Calculated properties

HSE06 ΔSCF on r2SCAN geometries predicts that an In atom (neighbours O at 2.05, 2.07, 2.10, 2.13 and 2.22 Å; nearest metal Zn at 3.10 Å) in low-density a-InGaZnO$_{4}$ (ρ = 4.75 g/cm³) (defect-free quenched configuration #4) (remark: not checked against measurements; a learned potential made the glass) has a core-level In 3d binding-energy shift (relative to its element's mean in the defect-free film) of -0.23 eV.
LAK ΔSCF on r2SCAN geometries gives an In atom (with a share of the trapped electrons; neighbours O at 2.13, 2.18, 2.25 and 2.30 Å; nearest metal In at 2.84 Å; 4.41 Å from the defect) at interstitial H (charge -1; as a hydroxyl; nearest metals In at 2.4 Å, In at 2.5 Å, In at 2.8 Å, In at 2.9 Å and In at 2.9 Å) in amorphous In-Ga-Zn oxide (In:Ga:Zn = 4:1:1) (remark: not checked against measurements; a learned potential made the glass; it may ionize in a larger cell; metals trap two of the electrons, and in HSE06 such forms are almost never as stable as charge +1; includes a lasting rearrangement of the glass; without the cell's charged background, about 0.2 eV higher per unit of positive charge) a core-level In 3d binding-energy shift (relative to its element's mean in the defect-free film) of -0.27 eV.
LAK ΔSCF on r2SCAN geometries gives an In atom (with a share of the trapped electrons; neighbours O at 2.05, 2.25 and 2.35 Å; H at 2.23 Å; nearest metal In at 2.91 Å; 1.71 Å from the defect) at an O vacancy holding one H (charge -1; as H on metal; the missing O was bonded to 3 In and 1 Ga; nearest metals In at 1.7 Å, Ga at 2.2 Å, In at 2.2 Å, Ga at 2.5 Å and Ga at 3.5 Å) in a-InGaO (In:Ga = 2:1) (remark: not checked against measurements; a learned potential made the glass; metals trap two of the electrons, and in HSE06 such forms are almost never as stable as charge +1; without the cell's charged background, about 0.2 eV higher per unit of positive charge) a core-level In 3d binding-energy shift (relative to its element's mean in the defect-free film) of -0.13 eV.
LAK ΔSCF on r2SCAN geometries predicts that an In atom (with a share of the trapped electrons; neighbours O at 2.16, 2.18, 2.23 and 2.32 Å; nearest metal In at 2.94 Å; 2.05 Å from the defect) at an O vacancy (charge 0; the missing O was bonded to 4 In; nearest metals In at 1.7 Å, In at 2.1 Å, In at 2.5 Å, In at 2.6 Å and Ga at 3.8 Å) in a-InGaO (In:Ga = 1:1) (remark: not checked against measurements; a learned potential made the glass; includes a lasting rearrangement of the glass) has a core-level In 3d binding-energy shift (relative to its element's mean in the defect-free film) of -0.47 eV.
r2SCAN ΔSCF predicts that the metal atom (of those within 4 Å) whose 1s level changes most at an O vacancy (charge +2) in amorphous In-Zn oxide (In:Zn = 1:2) (remark: not checked against measurements; a learned potential made the glass; without the cell's charged background, about 0.2 eV higher per unit of positive charge; some sites aren't minima in HSE06; some sites include a lasting rearrangement of the glass) has a core-level In 3d binding-energy shift (relative to its element's mean in the defect-free film, mean over 4 sites where that is In) of 0.37 eV, a core-level In 3d binding-energy shift (relative to its element's mean in the defect-free film, lowest of 4 sites where that is In) of 0.20 eV and a core-level In 3d binding-energy shift (relative to its element's mean in the defect-free film, highest of 4 sites where that is In) of 0.55 eV.
LAK ΔSCF on r2SCAN geometries predicts that an In atom (with a share of the trapped electrons; neighbours O at 2.09, 2.17, 2.25 and 2.40 Å; nearest metal Zn at 2.67 Å; 3.27 Å from the defect) at interstitial H (charge -1; as a hydroxyl; nearest metals Ga at 2.4 Å, Zn at 2.6 Å, In at 2.9 Å, Zn at 3.0 Å and Zn at 3.0 Å) in a-In–Ga–Zn–O with cation ratio In:Ga:Zn = 1:3:2 (remark: not checked against measurements; a learned potential made the glass; metals trap two of the electrons, and in HSE06 such forms are almost never as stable as charge +1; includes a lasting rearrangement of the glass; without the cell's charged background, about 0.2 eV higher per unit of positive charge) has a core-level In 3d binding-energy shift (relative to its element's mean in the defect-free film) of -0.61 eV.
HSE06 ΔSCF on r2SCAN geometries predicts that an In atom (neighbours O at 2.01, 2.10, 2.11 and 2.15 Å; nearest metal In at 3.33 Å; 2.13 Å from the defect) at an O vacancy (charge +2; the missing O was bonded to 3 In; nearest metals In at 2.1 Å, In at 2.6 Å, In at 3.4 Å, In at 3.5 Å and In at 3.5 Å) in amorphous In-Zn oxide (In:Zn = 2:1) (remark: not checked against measurements; a learned potential made the glass; without the cell's charged background, about 0.2 eV higher per unit of positive charge) has a core-level In 3d binding-energy shift (relative to its element's mean in the defect-free film) of 0.53 eV.
PBEsol ΔSCF on r2SCAN geometries predicts that the Ge$_{\mathrm{P}}$ defect in InP (indium phosphide) (charge -1, atom: In with 1 Ge at 2.55 Å and 3 P at 2.58 Å, 2.5 Å from the defect) (remark: such values missed their lab check, which had only other elements; one k-point can split like atoms by about 0.3 eV) has a core-level In 3d binding-energy shift (relative to the perfect crystal) of -0.56 eV.
r2SCAN ΔSCF predicts that an In atom (with a share of the trapped electrons; neighbours O at 2.10, 2.12, 2.20, 2.30 and 2.39 Å; nearest metal In at 3.15 Å; 2.09 Å from the defect) at an O vacancy (charge 0; the missing O was bonded to 3 In; nearest metals In at 1.7 Å, In at 2.1 Å, In at 2.1 Å, In at 3.1 Å and In at 3.6 Å) in a-In–Ga–Zn–O with cation ratio In:Ga:Zn = 10:1:1 (remark: not checked against measurements; a learned potential made the glass) has a core-level In 3d binding-energy shift (relative to its element's mean in the defect-free film) of 0.02 eV.
HSE06 ΔSCF predicts that an In atom (bonded to 4 P at 2.55 to 2.56 Å; 6.7 Å into the InP from the interface) in a stack of fully strained In$_{0.5}$Ga$_{0.5}$As on (001) InP (remark: atoms' shifts narrowly missed their lab check; one small model of the interface; the alloy is an ordered stand-in; includes this model's interface dipole) has a core-level In 3d binding-energy shift (relative to the mean line inside the In0.5Ga0.5As) of 0.15 eV.
r2SCAN ΔSCF gives an In atom (neighbours O at 2.04, 2.05, 2.13, 2.26 and 2.26 Å; nearest metal Zn at 2.77 Å) in a-In–Ga–Zn–O with cation ratio In:Ga:Zn = 3:1:2 (defect-free quenched configuration #4) (remark: not checked against measurements; a learned potential made the glass) a core-level In 3d binding-energy shift (relative to its element's mean in the defect-free film) of -0.25 eV.
HSE06 ΔSCF on r2SCAN geometries gives an In atom (with a share of the trapped electrons; neighbours O at 2.11, 2.18, 2.20, 2.26 and 2.26 Å; nearest metal In at 2.87 Å; 1.86 Å from the defect) at an O vacancy (charge 0; the missing O was bonded to 3 In; nearest metals In at 1.7 Å, In at 1.9 Å, In at 2.3 Å, In at 3.1 Å and Ga at 3.3 Å) in amorphous In-Ga-Zn oxide (In:Ga:Zn = 2:1:1) (remark: not checked against measurements; a learned potential made the glass) a core-level In 3d binding-energy shift (relative to its element's mean in the defect-free film) of -0.71 eV.